AlIn3P4 (R3m) was studied in LDA (remark: doubtful: it includes the strain energy of another functional's geometry), where its formation energy equals -0.29 eV per atom.

Ru3Zr2Hf (P4/mmm) was studied in MS1, where its density of states within about 0.2 eV of the Fermi level equals 0.231 states/eV per atom.

Within rVV10, NbTaS3Te (P3m1) (on the lattice of NbVS3Te) is found to have a density of states within about 0.2 eV of the Fermi level of 0.997 states/eV per atom.

Within r2SCAN, In5GaP4Sb2 (C222) (+0.5% uniaxial strain along [010]) is found to have an energy relative to the unstrained cell of 0.120 meV/atom and a uniaxial stress, positive in tension of 0.279 GPa.